DFT (PBEsol) run on SrBa3 (P63/mmc), neutral H(i) defect, 24-atom cell finished: near-Fermi-level density of states (DOS, window half-width ≈ 0.4 eV) = 1.564 states/eV per atom